CdLiRbO2 (C2/m); DFT-r2SCAN; hole effective mass along the b axis 1.1 m_e; m_h* (4° from a) 4.9 m_e; hole mass 4° off the ab-plane normal 12 m_e
Cu11Sb3 (Amm2); DFT-r2SCAN; interband imaginary permittivity ε″ at 3 eV 14; interband imaginary permittivity ε″ at 5 eV 6.9
Au5Y4Ba (P4/mmm); DFT-r2SCAN; interband imaginary permittivity ε″ at 0.5 eV 108; interband imaginary permittivity ε″ at 0.75 eV 44; interband imaginary permittivity ε″ at 1 eV 23; interband imaginary permittivity ε″ at 1.25 eV 13; interband imaginary permittivity ε″ at 1.5 eV 8.2; interband imaginary permittivity ε″ at 2 eV 6.0
K2CeUTe4 (P2/m); r2SCAN+rVV10; magnetic polarization J 0.16 T
Au5Ge2 (C2/c); DFT-r2SCAN; density of states at the Fermi level with spin-orbit coupling 0.37 per eV per atom
WTaCa2O6 (R3); r2SCAN+U shifted to the HSE06 gap; ordinary index n_o at 589 nm (E ⊥ c) 2.79; refractive index n_c at 589 nm 2.70
MoTiAs2 (P-3m1); DFT-r2SCAN; mean Bader charge on titanium atoms 1.36 e; mean Bader charge on molybdenum atoms 0.79 e; mean Bader charge on arsenic atoms -1.07 e
Ga3Cu2Y (P6/mmm); DFT-r2SCAN; ⟨V_Bader⟩(Y) 16.2 Å3; ⟨V_Bader⟩(Cu) 14.6 Å3; ⟨V_Bader⟩(Ga) 17.1 Å3